With r²SCAN, we obtain for SrIn2Ge2 [P-3m1] a 4p orbital population per Ge atom (occupied states) of 3.3 and a centroid of the occupied Ge 4p PDOS (E_F = 0) of -2.58 eV.